Computed values

[HSE06 ΔSCF] SiO₂ layer on the (110) surface of silicon, Si atom (bonded to 3 O at 1.61 to 1.64 Å and 1 Si at 2.31 Å; 1.5 Å from the defect's centre; 2.1 Å into the amorphous SiO2 from the interface) at an O vacancy (charge 0; 2.5 Å into the amorphous SiO2 from the interface) in a stack (remark: atoms' shifts narrowly missed their lab check; one small model of the interface; the frozen core made Si's shifts 12% too large in test molecules; includes this model's interface dipole): ΔEB(Si 2p) referenced to the mean EB inside the Si without the defect = 2.55 eV